First-principles data

tetragonal Sr2CuTeF3 (P4/nmm, no. 129) | DFT-r2SCAN | net spin moment 0.00 μ_B/atom
Ba2SrTeO6 (C2/m) | r2SCAN+rVV10 | net spin moment 0.00 μ_B/atom
rhombohedral indium(III) molybdate (In2Mo3O12) (R-3c, no. 167) | r2SCAN+rVV10 | net spin moment 0.00 μ_B/atom
Ca11As4Se5 (P-1) | DFT-r2SCAN | net spin moment 0.00 μ_B/atom
monoclinic Mg3Nb2O8 (P2_1/c, no. 14) | DFT-r2SCAN | net spin moment 0.00 μ_B/atom
tetragonal Na3CdOF3 (P4/mmm, no. 123) | DFT-r2SCAN | net spin moment 0.00 μ_B/atom
α-platinum(IV) oxide (P-3m1, no. 164) | optB86b-vdW | net spin moment 0.00 μ_B/atom
RbNaGe2O5 (Pna21) | DFT-HSE06 | net spin moment 0.00 μ_B/atom
BaSr8CaSi4Se8 (P21/m) | DFT-r2SCAN | net spin moment 0.00 μ_B/atom
orthorhombic Li2Ga2GeS6 (Fdd2, no. 43) | DFT-HSE06 | net spin moment 0.00 μ_B/atom
Zn6O5F2 (I-4m2) | DFT-r2SCAN | net spin moment 0.00 μ_B/atom
rutile niobium(IV) oxide | DFT-r2SCAN | net spin moment 0.00 μ_B/atom